Calculated properties

HSEsol run on Ag3Al3Mg8S14 in #12 finished: cell volume per atom = 17.1 A^3/atom
r2SCAN+U+rVV10 run on Br6Cs2NbV in #25 finished: cell volume per atom = 30.9 A^3/atom